Simulation summary

vdW-DF3-opt1 run on L12-ordered CuAu3, ε_biax = +2% in the (110) plane finished: calculated energy gap = 0.00 eV; vs measured: unstrained CuAu3 (ordered L1_2, Pm-3m): band gap 0 eV (metallic, no gap)